Ni2Sn3Ti3 (P3m1) by r2SCAN+rVV10 → shear modulus 61 GPa, E-modulus 156 GPa
Al4H3LiO8 (Cm) by r2SCAN → shear modulus 79 GPa, E-modulus 199 GPa
MgPb3S4 (P4/mmm) by r2SCAN → shear modulus 30 GPa, E-modulus 77 GPa
A7 P by r2SCAN+rVV10 → shear modulus 69 GPa, E-modulus 155 GPa [measured: P (plastic crystal phase): shear modulus 1.8 GPa; P (white, I-43m): Young's modulus 4.61 GPa]
Hf2O12V2W (Pbcn) by r2SCAN → shear modulus 30 GPa, E-modulus 75 GPa
AlAs2GaSi6 (R3m) by r2SCAN+rVV10 → shear modulus 57 GPa, E-modulus 141 GPa
GeMg13O12 (R-3m) by r2SCAN → shear modulus 111 GPa, E-modulus 267 GPa
P2Rb12Se17Th6 (P1) by r2SCAN+rVV10 → shear modulus 16 GPa, E-modulus 40 GPa
AsTe4W2 (P-3m1) by r2SCAN+rVV10 → shear modulus 31 GPa, E-modulus 72 GPa
Br12Cl36Cs15RbSn8 (Pmm2) by r2SCAN → shear modulus 6 GPa, E-modulus 16 GPa
AlLaO6SiSr (F-43m) by r2SCAN → shear modulus 147 GPa, E-modulus 359 GPa
KNa2CaFe2(PO4)3 (C2/c) by r2SCAN+U → shear modulus 38 GPa, E-modulus 101 GPa
InO3Ra (Pm-3m) by r2SCAN → shear modulus 40 GPa, E-modulus 106 GPa
InSn3As (Cc) by r2SCAN+rVV10 → shear modulus 25 GPa, E-modulus 63 GPa
AgSbTe (C2/m) by r2SCAN+rVV10 → shear modulus 16 GPa, E-modulus 41 GPa
Sc3Se4 (C2/m) by r2SCAN → shear modulus 42 GPa, E-modulus 101 GPa
CaHMnN (P21/m) by r2SCAN → shear modulus 52 GPa, E-modulus 130 GPa
Ba2CdO6Ta (Fm-3m) by r2SCAN → shear modulus 59 GPa, E-modulus 152 GPa
N6OZr8 (Fm-3m) by r2SCAN → shear modulus 116 GPa, E-modulus 299 GPa
CaFeLiMgO4 (P21/m) by r2SCAN+U+rVV10 → shear modulus 40 GPa, E-modulus 107 GPa
AgAsS2 (Cc) by r2SCAN+rVV10 → shear modulus 12 GPa, E-modulus 33 GPa
Th2S3-type Ti2O3 (Pnma) by r2SCAN → shear modulus 162 GPa, E-modulus 403 GPa [measured: Ti2O3 (α-Al2O3 type, R-3c): shear modulus 93.92 GPa (300 K, Hill average of single-crystal constants, ultrasonic pulse)]
Na3Nb2O6Ta (P63/mmc) by r2SCAN → shear modulus 114 GPa, E-modulus 279 GPa
InSbTe3 (R3m) by r2SCAN+rVV10 → shear modulus 11 GPa, E-modulus 29 GPa
Cu5MgO8 (I-4m2) by r2SCAN+U → shear modulus 65 GPa, E-modulus 174 GPa
CaCuNiO4 (Pnma) by r2SCAN → shear modulus 71 GPa, E-modulus 189 GPa
HgP4Sn2Zn (I-4) by r2SCAN → shear modulus 38 GPa, E-modulus 96 GPa
SSb4Se5 (R-3m) by r2SCAN+rVV10 → shear modulus 23 GPa, E-modulus 56 GPa
Ga3In2La3O12 (Ia-3d) by r2SCAN → shear modulus 65 GPa, E-modulus 171 GPa
GeOSc (P4/nmm) by PBEsol → shear modulus 51 GPa, E-modulus 132 GPa
CsFr2H3 (P-3m1) by r2SCAN → shear modulus 7 GPa, E-modulus 16 GPa
N32TiZn16Zr15 (P3m1) by r2SCAN → shear modulus 87 GPa, E-modulus 228 GPa